{"formula": "ScHf3Zr2", "sg": "P-62m, no. 189", "xc": "MACE-MPA-0 (machine-learned potential)", "bulk modulus B [GPa]": 99}
{"formula": "TiCo3B", "sg": "Pm-3m, no. 221", "xc": "BEEF-vdW", "bulk modulus B [GPa]": 210}
{"formula": "Ga5AlP4Sb2", "sg": "Pmm2, no. 25", "xc": "PBEsol", "bulk modulus B [GPa]": 72}
{"formula": "Y2CuPd", "sg": "Fm-3m", "xc": "PBEsol", "bulk modulus B [GPa]": 89}
{"formula": "CoAsS4", "sg": "C2/m, no. 12", "xc": "rVV10", "bulk modulus B [GPa]": 48}
{"formula": "MoTiSi3C5", "sg": "P3m1, no. 156", "xc": "PET-OMat-S (machine-learned potential)", "bulk modulus B [GPa]": 186}
{"formula": "ordered Mg0.5Cd0.25Zn0.25Te", "sg": "P-42m, no. 111", "xc": "PBEsol", "bulk modulus B [GPa]": 41}
{"formula": "TiWAl", "sg": "I4mm", "xc": "HSE06", "bulk modulus B [GPa]": 173}